hexagonal Cd₃BiNAs₂ in P6̄m2, P = 1.5 GPa; DFT-PBE; density of states within about 0.2 eV of the Fermi energy 0.271 states/eV per atom
cubic Ni₂CuSn in F4̄3m; DFT (LDA); density of states within about 0.2 eV of the Fermi energy 0.522 states/eV per atom; Fermi-surface average of vF 6.453 10⁵ m/s
tetragonal LuGaN₂ in P4/mmm; DFT-PBE (remark: doubtful); density of states within about 0.2 eV of the Fermi energy 0.094 states/eV per atom
HfPt2Se6 in P-3m1; DFT (LDA); density of states within about 0.2 eV of the Fermi energy 0.144 states/eV per atom
monoclinic NiCuSe₂S₂ in P2/m; DFT-PBEsol; density of states within about 0.2 eV of the Fermi energy 0.542 states/eV per atom
β-Sn in I4₁/amd, +2% biaxial (001) strain at constant perpendicular cell length; DFT-PBE; density of states within about 0.2 eV of the Fermi energy 0.533 states/eV per atom; Fermi-surface average of vF 12.01 10⁵ m/s; mean biaxial stress (tension positive) 2.075 GPa
IrCu5 in R-3m, at 6 GPa; WC; density of states within about 0.2 eV of the Fermi energy 0.618 states/eV per atom
gamma′-Cu₃Al, +1% biaxial (010) strain at constant perpendicular cell length; DFT-PBE; density of states within about 0.2 eV of the Fermi energy 0.335 states/eV per atom; energy difference ΔE with respect to the unstrained lattice 1.973 meV/atom; mean biaxial stress (tension positive) 2.898 GPa
trigonal NbPtSSe₃ in P3m1, using the VPtSSe₃ cell parameters; DFT-PBE; density of states within about 0.2 eV of the Fermi energy 0.519 states/eV per atom
orthorhombic Ta₂W₂C₃N in Fmm2; DFT (LDA); density of states within about 0.2 eV of the Fermi energy 0.383 states/eV per atom
tetragonal ordered Sn₁.₅Ge₀.₅C in I4̄m2, +0.75% [110] uniaxial strain; r²SCAN+D3(BJ) (remark: doubtful); density of states within about 0.2 eV of the Fermi energy 0.069 states/eV per atom
HfCrN in Cmmm; DFT (LDA); density of states within about 0.2 eV of the Fermi energy 0.904 states/eV per atom; max. atomic spin moment ms 0.000 μ_B
BaSi2 in P6/mmm, at 2 GPa; RPBE; density of states within about 0.2 eV of the Fermi energy 0.633 states/eV per atom
rhombohedral TiHfCN in R3m, +0.5% [112̄0] uniaxial strain; DFT-PBE; density of states within about 0.2 eV of the Fermi energy 0.312 states/eV per atom; Fermi-surface average of vF 6.409 10⁵ m/s; energy difference ΔE with respect to the unstrained lattice 0.363 meV/atom; axial stress under uniaxial loading (tensile positive) 2.173 GPa
rhombohedral MnCoS₂ in R3̄m, using the FeCoS₂ cell parameters; DFT-PBEsol; density of states within about 0.2 eV of the Fermi energy 0.772 states/eV per atom; Fermi-surface average of vF 3.071 10⁵ m/s; spin polarization ratio near the Fermi energy -40.08 %; max. atomic spin moment ms 3.591 μ_B
trigonal CoNi₂Al₆ in P3̄m1, using the CoNi₂Si₆ cell parameters; DFT (LDA); density of states within about 0.2 eV of the Fermi energy 0.487 states/eV per atom
trigonal MoReS₂Se₂ in P3m1; DFT (LDA); density of states within about 0.2 eV of the Fermi energy 0.497 states/eV per atom
orthorhombic NbTi₃Si₂Ge₂ in Pmmm, uniaxial ε_[001] = +2%, ε⊥ = 0; DFT-r2SCAN; density of states within about 0.2 eV of the Fermi energy 0.560 states/eV per atom; energy difference ΔE with respect to the unstrained lattice 4.632 meV/atom; axial stress under uniaxial loading (tensile positive) 4.701 GPa
Lu in P63/mmc; DFT-PBE; density of states within about 0.2 eV of the Fermi energy 1.734 states/eV per atom; Fermi-surface average of vF 2.902 10⁵ m/s
CsCl-type CdAg; AM05; density of states within about 0.2 eV of the Fermi energy 0.249 states/eV per atom; Fermi-surface average of vF 15.29 10⁵ m/s; Drude plasma energy ħω_p averaged over directions 9.256 eV; bulk resistivity × MFP, directional mean 8.948 10⁻¹⁶ Ω m²
Pt2Pd2GeSi3 in Pm, -1.6% biaxial strain in the (001) plane; vdW-DF-cx; density of states within about 0.2 eV of the Fermi energy 0.292 states/eV per atom
orthorhombic MoAg in Cmmm, +2% (100) biaxial strain; DFT-PBEsol; density of states within about 0.2 eV of the Fermi energy 0.709 states/eV per atom; Fermi-surface average of vF 5.471 10⁵ m/s
hexagonal close-packed Ti, P = 2 GPa; DFT-r2SCAN; density of states within about 0.2 eV of the Fermi energy 0.885 states/eV per atom; Fermi-surface average of vF 3.209 10⁵ m/s; enthalpy difference with respect to the P6/mmm structure 19.59 meV/atom
trigonal ordered Si₁.₅Ge₀.₅C in P3m1; AM05; density of states within about 0.2 eV of the Fermi energy 0.251 states/eV per atom
hexagonal InFeO₃; DFT-PBE (remark: doubtful); density of states within about 0.2 eV of the Fermi energy 0.519 states/eV per atom
hexagonal TaN in P6₃/mmc, using the MoN cell parameters; LAK; density of states within about 0.2 eV of the Fermi energy 0.259 states/eV per atom
hexagonal Sb in P6/mmm; RPBE+D3; density of states within about 0.2 eV of the Fermi energy 0.560 states/eV per atom; Fermi-surface average of vF 15.05 10⁵ m/s
hcp Hf; DFT (LDA); density of states within about 0.2 eV of the Fermi energy 0.823 states/eV per atom; Fermi-surface average of vF 3.413 10⁵ m/s; Drude plasma energy ħω_p averaged over directions 4.239 eV; Drude plasma frequency for light polarized in the basal plane 4.157 eV; Drude plasma energy ħω_p along the c axis 4.400 eV; bulk resistivity × MFP, directional mean 13.53 10⁻¹⁶ Ω m²
hexagonal VTaC₂ in P6̄m2; DFT-PBE; density of states within about 0.2 eV of the Fermi energy 0.572 states/eV per atom; Fermi-surface average of vF 4.436 10⁵ m/s; Drude plasma energy ħω_p averaged over directions 5.296 eV; Drude plasma frequency for light polarized in the basal plane 4.529 eV; Drude plasma energy ħω_p along the c axis 6.566 eV; bulk resistivity × MFP, directional mean 8.677 10⁻¹⁶ Ω m²
K2OsBr6 in Fm-3m, -2% uniaxial strain along [001]; DFT-PBEsol; density of states within about 0.2 eV of the Fermi energy 0.523 states/eV per atom; spin polarization ratio near the Fermi energy -94.50 %; max. atomic spin moment ms 1.392 μ_B; energy difference ΔE with respect to the unstrained lattice 0.471 meV/atom; axial stress under uniaxial loading (tensile positive) -0.227 GPa
rhombohedral PtCoOSe in R3m, -1.5% [112̄0] uniaxial strain; DFT-PBE (remark: doubtful); density of states within about 0.2 eV of the Fermi energy 0.456 states/eV per atom
monoclinic NbSnTe₄ in P2/m; DFT (LDA); density of states within about 0.2 eV of the Fermi energy 0.475 states/eV per atom